Computed values

At the HSE06 + Boltzmann transport with a constant mean free path level, B20 PtAl (DFT-r2SCAN optimised crystal structure) (remark: the same calculation in r2SCAN missed its lab check) shows a weak-field ordinary Hall coefficient at 295 K of 15.6 ×10⁻¹⁰ m³/C. At the HISS level, Ru substituting for Hf (RuHf) in baddeleyite-type HfO2 (total spin moment of 2 μB in the 0 charge state and 1 μB in the -1 charge state) (remark: the host also self-traps holes; such values missed their lab check) shows an emission FWHM at 0 K for hole capture in charge state -1 of 0.54 eV. At the r2SCAN meta-GGA level, an O atom (bonded to 1 Ga and 2 Zn; 3.33 Å from the defect) at an O vacancy holding two H (charge 0; as two H on metals; the missing O was bonded to 3 In; nearest metals In at 1.9 Å, In at 2.2 Å, In at 2.3 Å, Zn at 2.9 Å and Zn at 3.2 Å) in amorphous In-Ga-Zn oxide (In:Ga:Zn = 4:2:3) (remark: not checked against measurements; a learned potential made the glass; with the core hole its sign may differ) shows an initial-state chemical shift of the O 1s binding energy from its mean in the defect-free film of -0.11 eV and an O 1s binding energy shift in the initial-state approximation, relative to the same atom without the defect of -0.02 eV. According to RPBE//rev-vdW-DF2, Al(CH3)3Cl* + Ti(CH3)Cl2* -> Ti(CH3)2Cl2* + Al(CH3)2Cl* on γ-TiAl(110) with Al termination (remark: this method puts whole depositions too far uphill; may include the slab's own magnetism) has an energy change of the surface reaction, each species adsorbed on its own of -0.44 eV. According to harmonic transition-state theory on r2SCAN+rVV10//rev-vdW-DF2, the SiCl3N(CH3)2* → SiCl2N(CH3)2* + Cl* step on the Si-terminated PtSi(011) slab (axes b < a < c) (remark: the same calculation in rev-vdW-DF2 missed its lab check on barriers) has a log10 of the forward rate coefficient in s⁻¹ at 200 °C of 6.6, a log10 of the forward rate coefficient in s⁻¹ at 300 °C of 7.6, a log10 of the forward rate coefficient in s⁻¹ at 400 °C of 8.4, a 300 °C reverse rate constant per site at unit coverages, log10(k/s⁻¹) of -7.1 and a log10 of the reactive uptake coefficient per gas-surface collision at T = 300 °C of -1.9. According to r2SCAN+rVV10, a 4-layer WS2 nanosheet in an AbA-BcB-CaC-BcB arrangement (stacking sequence read from the bottom up, capital letters denote anions) (remark: not checked against measurements) has a zone-center VBM energy with the top-side vacuum level set to zero of -5.325 eV, a proportion of the valence-band-edge state localised in layer 1 from the bottom of 6 %, a proportion of the valence-band-edge state localised in layer 2 from the bottom of 35 %, a proportion of the valence-band-edge state localised in layer 3 from the bottom of 47 %, a proportion of the valence-band-edge state localised in layer 4 from the bottom of 12 % and a K-point conduction-band minimum (CBM) measured from the upper-surface vacuum level of -4.043 eV. According to rev-vdW-DF2, the reaction Ti(N(CH3)2)4(g) + 3/2 [AlCl3]2(g) + 5/2 H2(g) → Al3Ti(s) + 4 CH3NCH2(g) + 9 HCl(g) (remark: this method missed its lab check, putting depositions too far uphill) has a ZPE-uncorrected reaction energy (electronic energies only) of 15.91 eV, a free energy change of the reaction at 200 °C, 1 bar of each gas of 9.72 eV, a free energy change of the reaction at 300 °C, 1 bar of each gas of 8.58 eV and a free energy change of the reaction at 400 °C, 1 bar of each gas of 7.43 eV. According to a mean-field microkinetic model on r2SCAN+rVV10//rev-vdW-DF2 (worse than guessing on published processes), RhH(CO)4 + O2 + NH3 thermal ALD of Rh on an Rh(111) substrate, reactants dosed in the order listed (doses: 10 Pa for 2 s then 100 Pa for 10 s then 100 Pa for 10 s, with 5 s purges) (remark: this model missed its lab check; the model has no sink for the precursor's carbon, so any that stays limits growth; the slab's lower magnetic state isn't used; unlimited, CVD-like growth from an endless supply of gas) has a net Rh growth per cycle at 200 °C of 640 atoms/nm², a net Rh growth per cycle at 300 °C of 73000 atoms/nm² and a net Rh growth per cycle at 400 °C of 140000 atoms/nm². At the ωB97M-V//r2SCAN+rVV10 level, the reaction OH* + PhCOOH → C7H5O2* + H2O (PhCOOH = benzoic acid) on methylated amorphous SiO2 (a model of SiOCH), with 2.8 Si-CH3 and 1.4 OH per nm² (1.45 nm² cell) (remark: not checked against measurements; one patch of a glass that a learned potential made; the slab may have a lower form) shows a reaction energy to the adsorbed products, relative to the separated reactants of -0.58 eV, a net reaction energy with reactants and products at infinite separation of -0.11 eV and an energy cost of desorbing the volatile by-product of 0.46 eV. At the CCSD(T)//ωB97X-D3(BJ) level, the appearance of O⁺ from gaseous TaO2 under electron impact (co-products: TaO + 2 e⁻) (remark: not checked against measurements) shows a thermodynamic threshold (T = 0 K) of 20.15 eV. At the r2SCAN meta-GGA level, an In atom (bonded to 5 O; 3.80 Å from the defect) at an O vacancy (charge +2; the missing O was bonded to 4 Zn; nearest metals Zn at 2.4 Å, Zn at 2.5 Å, Zn at 2.5 Å, Zn at 2.6 Å and Zn at 2.8 Å) in amorphous In-Zn oxide (In:Zn = 1:3) (remark: such values missed their lab check, which had only other elements; a learned potential made the glass) shows a quadrupole coupling constant C_Q of ¹¹⁵In of 162 MHz and an asymmetry ηQ of the quadrupole coupling tensor of 0.40. According to HSE06-D3(BJ) on r2SCAN+rVV10 geometries, a bilayer of H-MoSTe (Te-Mo-S from the bottom) on WSe2 midway between AbA BcB and AbA CaC stacking (anion positions in capital letters, lowest plane first, strained to remove the lattice mismatch) (remark: not checked against measurements) has an electrostatic potential offset between vacuum plateaus (top minus bottom) of -1539.0 mV. At the ωB97M-V//ωB97X-D3(BJ) level, gaseous GaH2 (name: gallium dihydride) shows a Ga-centred 4p character of the orbital holding the additional electron in the structurally relaxed anion of 55 %, a Ga-centred 4s character of the orbital holding the additional electron in the structurally relaxed anion of 25 %, a H-centred 1s character of the orbital holding the additional electron in the structurally relaxed anion of 18 % and an RMS radius of the excess-electron orbital in the relaxed anion of 2.0 Å. According to scalar-relativistic r2SCAN, an isolated system of one neutral iron atom and one neutral germanium atom (lowest electronic state located, positive if the negative end points away from Ge) has a μ(R = 1.2 Å) of 0.99 D, a μ(R = 1.3 Å) of 0.43 D, a μ(R = 1.4 Å) of -0.19 D, a μ(R = 1.5 Å) of -0.77 D, a μ(R = 1.6 Å) of -1.22 D and a μ(R = 1.8 Å) of -1.28 D. At the r2SCAN meta-GGA level, H at the coincidence interface of Mo(110) with Ti(0001) (most stable interstitial site, one solute atom per 1.05 nm², matched at 15:14 surface cells, rotated by 0.4°, Ti strained by 1.4% and -0.6%) (remark: not checked against measurements; an idealized interface, with no sites tried inside the Ti; the partner has distorted) shows an energy change on moving the solute from an interstitial site in bulk Mo to the segregation site of -1.36 eV. At the r2SCAN meta-GGA level, the Σ79 (11 1 6)[11-2] symmetric tilt grain boundary in bcc Mo (remark: this method missed its lab check) shows an EGB of 2.315 J m-2 and an area-normalized excess volume of 0.30 Å.